{"compound": "Mg3SnZn8", "space_group": "P3m1", "system": "neutral Mg on the Zn site (site 2 of 4), relative to the pure elements, supercell of 36 atoms", "method": "PET-OMat-S (machine-learned potential)", "defect formation energy [eV]": 0.07}
{"compound": "As2Ba5", "space_group": "P-1", "system": "neutral missing Ba atom (4-fold site), 28-atom supercell, As-rich conditions", "method": "HSE06", "remark": "doubtful: it includes the strain energy of another functional's geometry", "defect formation energy [eV]": -0.23}
{"compound": "Au4Cu3In", "space_group": "C2/m", "system": "neutral Cu on the Au site, relative to the pure elements, supercell of 32 atoms", "method": "HSE06", "remark": "doubtful: it includes the strain energy of another functional's geometry", "defect formation energy [eV]": 0.20}
{"compound": "CoAuAgSn2", "space_group": "P3m1", "system": "neutral Au vacancy, 30-atom cell, from the pure elements", "method": "r²SCAN", "remark": "doubtful", "defect formation energy [eV]": 0.52}
{"compound": "As2Rb2Si", "space_group": "Ibam", "system": "neutral native Si interstitial, relative to the pure elements, supercell of 30 atoms", "method": "HSE06", "defect formation energy [eV]": 1.98}
{"compound": "AlCu2Ta", "space_group": "P4/mmm", "system": "neutral Al on the Cu site, relative to the pure elements, supercell of 32 atoms", "method": "HSE06", "remark": "doubtful: it includes the strain energy of another functional's geometry", "defect formation energy [eV]": -0.14}
{"compound": "Ag6Al6La", "space_group": "C2/m", "system": "neutral missing Ag atom (site 1 of 3), relative to the pure elements, supercell of 26 atoms", "method": "r²SCAN", "defect formation energy [eV]": 0.67}
{"compound": "AlAs7Ga6", "space_group": "Imm2", "system": "neutral missing Ga atom (site 3 of 3), relative to the pure elements, supercell of 28 atoms", "method": "r²SCAN", "defect formation energy [eV]": 3.85}